Q: What does DFT (PBE) give for Sn2HfGeN4 in Cm (remark: doubtful: it includes the strain energy of another functional's geometry)?
A: The enthalpy of mixing ΔH_mix from the Ima2 end members SnGeN2 and SnHfN2 is 0.267 meV atom⁻¹.